Computed values

formula	space group	method	result
VRuAs	P-62m	r2SCAN meta-GGA	heat of formation -0.43 eV/atom
NaCuCo2Cl6	C2/c	r2SCAN+U+rVV10	ΔE_hull 71 meV/atom; ρ 2.97 g/cm3
LaVON	P4/nmm	r2SCAN meta-GGA	ħω_p 3.27 eV; vF,rms 4.10 ×10⁵ m/s; ρ0λ product 20.0 ×10⁻¹⁶ Ω m²; minimum plasma frequency 0.88 eV; largest principal value of ωp 3.96 eV; product of bulk resistivity and mean free path (ρ0λ) along the optimal axis 13.8 ×10⁻¹⁶ Ω m²
orthorhombic BaEuHgTe3	Cmcm, orthorhombic	r2SCAN+rVV10	N(EF) 0.13 per eV per atom